the reaction CH3C(C)C(CH2)(CH3)O* + O* → CH3C(C)C(CH)(CH3)O* + OH* on Ru(0001) / RPBE//rev-vdW-DF2 (remark: not checked against measurements) / ΔE_rxn (species adsorbed separately): 0.61 eV
the aqueous cleavage of the Si-O bond of Si(OH)3-OB(OH)2 (a cluster model of borosilicate glass) by HF with H3O⁺, 3 further explicit waters, etchant at 1 mol/L, its parts already together, associative path / LC-ωPBE-D3(BJ)/SMD//B3LYP-D4 (remark: this method missed its lab check) / Gibbs free energy of the reactant complex relative to the separated reactants at 25 °C: 24.3 kJ/mol / G_rel of the 1st TS (Si–F formation with 2-fold H transfer, 25 °C, separated reactants as reference): 62.0 kJ/mol / Gibbs free energy change for forming the intermediate adduct from the separated reactants at 25 °C: 28.9 kJ/mol / Gibbs free energy ΔG at 25 °C of the second transition state, involving cleavage of the Si–O bond and 2 hydrogen transfers, referenced to infinitely separated reactants: 44.6 kJ/mol / ΔGPC relative to isolated reactants (T = 25 °C): 12.5 kJ/mol
an O vacancy near the interface of amorphous HfO2 on amorphous InGa3Zn2O8, 5.5 Å into the amorphous HfO2 from interface 2, total charge 0, reaction: the O vacancy + H2 → 2 H on its cations / r²SCAN (remark: one path at one site in one model; the start was held apart, and is no minimum; the H2 is bound to the site; may include a change elsewhere in the stack; not checked against measurements) / energy of the initial state with respect to the neutral site plus free H₂: 0.71 eV
CaTiO₃ in its perovskite form, (001) film, +1% epitaxial strain, P21 structure / LDA (remark: not checked against measurements; its symmetry isn't settled) / strain energy referenced to the fully relaxed, stress-free cell: 15.1 meV per formula unit / avg. in-plane stress (tensile +, compressive −): 4.1 GPa
YF₃(010), top Y atom (originally bonded to 8 F) carrying 1 I (the surface has 1 F fewer), 1.66 nm² surface cell / r²SCAN+rVV10 / atoms-in-molecules (AIM) Bader charge of Y: 2.38 e / outward movement of the Y atom: -0.01 Å / length of the shortest bond between Y and a surface atom: 2.22 Å / number of surface atoms still bonded to the Y atom: 7
NH₂/NH-terminated amorphous Si₃N₄ (4.3 NH₂/nm², 4.3 NH/nm²), reaction Mo(CO)6 → MoC6O6(NH2)* (in which the surface's Si-N bond parts, with what it took from the surface in brackets) at a full inhibitor layer of HCOOH (bound by HCOOH + NH2* → CHO2* + NH3; 4.3 per nm²), less one molecule per cell,, 1.16 nm² supercell / rev-vdW-DF2//r²SCAN+rVV10 (remark: not checked against measurements; an unconfirmed saddle; its edge-sharing tetrahedra may be unusually reactive; one patch of a glass that a learned potential made; the slab has a lower form) / transition-state energy referenced to the reactants at infinite separation: 0.79 eV / activation barrier from the adsorbed state: 1.33 eV / ΔE‡ shift of the TS level by the inhibitor (inhibited − uninhibited, best site on each): -0.25 eV
bare Si(100) slab with p(2×2) dimer buckling, surface Si atom (bonded to 3 Si, and to Cl of the adsorbate; 0.4 Å below the adsorbate-free surface's top heavy atom) beside reacted SiCl2 (split into ClSi (on Si) and Cl (on Si)), surface coverage 0.85 nm⁻² / HSE06 ΔSCF on r²SCAN+rVV10 geometries (remark: its lab check passed, but had no case like this; other products may be lower) / Si 2p3/2 binding energy (referenced to the vacuum level of the adsorbate-free surface, calibrated to one measured line): 105.16 eV / XPS chemical shift of Si 2p3/2 from the substrate component: 0.87 eV
amorphous indium zinc oxide with an atomic In:Zn ratio of 1:1, Zn atom (bonded to 4 O; 2.52 Å from the defect) at interstitial H (charge +1; as a hydroxyl; nearest metals Zn at 2.5 Å, Zn at 2.5 Å, In at 2.8 Å, In at 2.9 Å and In at 3.1 Å) / r²SCAN (remark: such values missed their lab check; a learned potential made the glass) / electric quadrupole interaction constant C_Q(⁶⁷Zn): 25.2 MHz / asymmetry parameter η of the electric field gradient tensor: 0.28
zinc-blende Ge₀.₅Si₀.₅ [#216], Ca_Ge defect, relaxation time approximation at 300 K, ordered supercell, defect charge -2, Ca displaced from the lattice site after relaxation, defect density 1e20 cm^-3, excluding scattering by free carriers / r²SCAN + T-matrix and Boltzmann transport (remark: this method missed its lab check on dopants that give free carriers; the real, disordered material conducts heat much less well; rough, as an atom is too loosely held to be harmonic) / frequency below which phonons carry 50% of the heat: 1.1 THz / phonon mean free path Λ corresponding to a normalized cumulative thermal conductivity of 50%: 910 nm
gas-phase dissociative electron attachment e⁻ + Rh(thd)(CO)2 → Rh(CO)2 + thd⁻, thd: 2,2,6,6-tetramethyl-3,5-heptanedionato / r²SCAN-D4//ωB97X-D3(BJ) (remark: not checked against measurements) / Eth (thermochemical, 0 K): 1.52 eV
process CFBrI(g) + e⁻ → CBrI(g) + F⁺(g) + 2e⁻ / r²SCAN-D4//ωB97X-D3(BJ) (remark: not checked against measurements) / Eth (thermochemical, 0 K): 21.97 eV
amorphous InGaZnO4 (cooled at 3 K/ps), Ga atom (bonded to 5 O at 1.87 to 2.13 Å) (the higher in coupling of 2 such), defect-free, quenched sample 3 / HSE06 on r²SCAN geometries (remark: such values missed their lab check; a learned potential made the glass) / ⁷¹Ga quadrupolar coupling constant C_Q: -15.8 MHz
amorphous In-Zn oxide (In:Zn = 1:3), Zn atom (bonded to 3 O and 1 H; to 3 O without the defect; 1.65 Å from the defect) at interstitial H (charge -1; as H on metal; nearest metals Zn at 1.6 Å, Zn at 1.7 Å, In at 2.7 Å, Zn at 2.7 Å and In at 2.8 Å) / r²SCAN (remark: not checked against measurements; a learned potential made the glass; usually not the lowest form at this charge; without the cell's charged background, about 0.2 eV higher per unit of positive charge; with the core hole its sign may differ) / Zn 1s binding energy shift in the initial-state approximation, relative to the Zn mean in the pristine film: 0.69 eV / Zn 1s BE shift (initial state only, same atom, defective minus pristine): -0.51 eV
ordered Ge₀.₂₅Si₀.₇₅ [#115], Ba_Ge defect, ordered alloy / HSE06 (remark: this method missed its lab check) / transition level ε(0/-1) measured from the VBM: 0.54 eV / transition level ε(0/-1) measured down from the CBM: 0.38 eV
splitting of CH₂NH₂* into co-products CH₂* and NH₂* on the (111) face of copper / optB88-vdW//rev-vdW-DF2 (remark: not checked against measurements) / ΔE_rxn (species adsorbed separately): 0.58 eV
amorphous mixed oxide of indium, gallium and zinc in the atomic proportions 2:1:2, O atom (neighbours Zn at 1.95 Å (which has 4 O), In at 2.17 Å (5 O), In at 2.23 Å (6 O), In at 2.23 Å (4 O); 3.13 Å from the defect) at an O vacancy holding one H (charge 0; as H on metal; the missing O was bonded to 2 In and 1 Zn; nearest metals Zn at 1.8 Å, In at 2.1 Å, In at 2.4 Å, Zn at 2.9 Å and Ga at 3.6 Å) / LAK on r²SCAN geometries (remark: not checked against measurements; a learned potential made the glass; this form is never the stable one in HSE06) / ¹⁷O Fermi contact term: -46.3 MHz / ¹⁷O hyperfine principal value (smallest in magnitude): -35.0 MHz / intermediate-magnitude principal value of the ¹⁷O hyperfine tensor: -35.1 MHz / ¹⁷O HFC tensor principal value of greatest magnitude: -68.7 MHz